Calculated properties

Compound	Symmetry	Case	Functional	Remark	Result
orthorhombic Ag2SiS3	Cmc2_1, No. 36	-	PET-MAD-S 1.6 (machine-learned potential)	-	lowest zone-centre optic mode frequency (negative when imaginary) 14.74 cm^-1
monoclinic PbSn2ZnTe4	P2/m, No. 10	-	PET-OMat-S (machine-learned potential)	-	lowest zone-centre optic mode frequency (negative when imaginary) -59.22 cm^-1
Rb3NbO8	I-42m	on the lattice of K3NbO8	PBEsol	-	lowest zone-centre optic mode frequency (negative when imaginary) 45.21 cm^-1; ε_∞ (isotropic average) 3.022; mean long-wavelength refractive index 1.738; refractive index difference n_e − n_o 0.001
NbSiC2	P3m1	-	PET-OMat-S (machine-learned potential)	-	lowest zone-centre optic mode frequency (negative when imaginary) 22.94 cm^-1
PbMgSeTe	P4mm	-	PET-OMat-S (machine-learned potential)	-	lowest zone-centre optic mode frequency (negative when imaginary) -100.2 cm^-1
monoclinic Sn3GeSe4	P2/c, No. 13	-	MACE-MPA-0 (machine-learned potential)	-	lowest zone-centre optic mode frequency (negative when imaginary) -49.02 cm^-1
Pb3MgHg2Te6	Cmmm	-	MACE-MPA-0 (machine-learned potential)	-	lowest zone-centre optic mode frequency (negative when imaginary) -69.54 cm^-1
orthorhombic Ba2BiTaO6	Amm2, No. 38	-	MACE-MPA-0+D3(BJ) (machine-learned potential)	-	lowest zone-centre optic mode frequency (negative when imaginary) 26.62 cm^-1
hexagonal RbKNaAs	P6_3mc, No. 186	-	SOGGA	-	lowest zone-centre optic mode frequency (negative when imaginary) 46.73 cm^-1
rhombohedral BaBi2Sc2Se7	R32, No. 155	-	SevenNet-l3i5 (machine-learned potential)	-	lowest zone-centre optic mode frequency (negative when imaginary) -39.17 cm^-1
Pt10CoNi	P2/m	-	EAM (force field)	not the ground state	lowest zone-centre optic mode frequency (negative when imaginary) -45.39 cm^-1
monoclinic C14H18Cu2Cl4N2	C2/m, No. 12	-	SevenNet-l3i5+D3(BJ) (machine-learned potential)	doubtful: it relaxed to a cell whose proportions differ from the given one's by over 8%	lowest zone-centre optic mode frequency (negative when imaginary) -309.8 cm^-1
rhombohedral CdHfF6	R-3, No. 148	-	MACE-MPA-0 (machine-learned potential)	-	lowest zone-centre optic mode frequency (negative when imaginary) 78.27 cm^-1
tetragonal Ba7ScBi2O2	I4/mmm, No. 139	-	MACE-MPA-0 (machine-learned potential)	-	lowest zone-centre optic mode frequency (negative when imaginary) -30.82 cm^-1
tetragonal Sr2Rh4NiBi3	P-4m2, No. 115	-	MACE-MPA-0 (machine-learned potential)	-	lowest zone-centre optic mode frequency (negative when imaginary) 38.12 cm^-1
GaB3P2Sb2	Amm2	-	PET-OMAD-S (machine-learned potential)	-	lowest zone-centre optic mode frequency (negative when imaginary) 34.64 cm^-1